HSE06 run on cubic boron monophosphide, La_B, charge +1, 1 unpaired electron, La relaxed off the site (remark: rough, as its electronic state depends on the k-points) finished: d(La–B) for the nearest B atom among the neighbours of La and of its original site = 2.68 Å, La–B stretching force constant for the nearest B among the neighbors of La and of its initial site = 4.0 eV/Å², lanthanum–boron separation (2nd closest B atom neighbouring La or its initial position) = 2.72 Å, La–B bond-stretching force constant k (2nd closest B among the neighbours of La and of its original site) = 3.5 eV/Å², lanthanum–phosphorus separation for the 4th closest P in the combined coordination environment of La and its unrelaxed site = 2.75 Å, La–P bond-stretching force constant (4th closest P atom among the neighbours of La and of its original site) = 8.4 eV/Å²